Calculated properties

* monoclinic AuInS2 [P21]: r2SCAN+rVV10 principal EFG component Vzz at the In site 8.38 ×10²¹ V/m², In quadrupolar asymmetry parameter ηQ 0.50, abs(CQ) for In 156 MHz, highest NQR transition frequency for In 25.5 MHz
* orthorhombic Sn3B3O7F [Pna21]: r2SCAN meta-GGA C44 19.3 GPa, C55 12.7 GPa, C66 13.4 GPa
* tetragonal CaRhPtGa2 [P4/nmm]: r2SCAN meta-GGA real relative permittivity (n² − k²) at 633 nm -11, imaginary part of the dielectric function at 633 nm 21
* hexagonal Ca7H12Cl2 [P-6]: HSE06 hybrid DFT theoretical bandgap energy 4.83 eV